First-principles data

| Crystal | Symmetry | Case | Theory | Remark | S at carrier concentration 1e+18 cm⁻³ and T = 600 K [μV K⁻¹] | S at carrier concentration 1e+19 cm⁻³ and T = 600 K [μV K⁻¹] | S at carrier concentration 1e+20 cm⁻³ and T = 600 K [μV K⁻¹] | S at carrier concentration 1e+21 cm⁻³ and T = 600 K [μV K⁻¹] |
|---|---|---|---|---|---|---|---|---|
| sodium cuprate(III) | No. 12 | hole carriers | r2SCAN + spin-orbit coupling | The undoped crystal's own electrons and holes change the coefficient by 10 μV/K or more up to 10¹⁸ per cm³ at 600 K and up to 10¹⁹ at 900 K, and the second set's often at heavier doping and lower temperature too. Those values, of which some even have their sign reversed, hang on the gap, and on giving electrons and holes the same relaxation time. r2SCAN usually makes a gap too narrow. HSE06 gives these bands a gap of 2.52 eV | 749 | 664 | 467 | 270 |